Computed values

compound, method, shortest bond from adsorbate Al to surface Ir [Å], shortest bond from adsorbate Al to surface Al [Å], shortest bond from adsorbate Cl to surface Ir [Å], shortest bond from adsorbate Cl to surface Al [Å], Al-C bond length within the adsorbate [Å], C-H bond length within the adsorbate [Å]
Al(CH₃)Cl₂ on Al/Ir-terminated IrAl(110), rev-vdW-DF2, 2.47, 3.03, 2.54, 2.44, 1.95, 1.10